Computed values

| crystal | symmetry | functional | mean density of states in a window of roughly ±0.4 eV centred on EF [states/eV per atom] |
|---|---|---|---|
| AgRu4MoNb2 | P4/mmm | MS-PBEl | 0.759 |